Fe13Co3 (Amm2) was studied in DFT-r2SCAN, where its mean Bader basin volume (Fe) equals 11.5 Å³ and its mean Bader basin volume (Co) equals 11.8 Å³.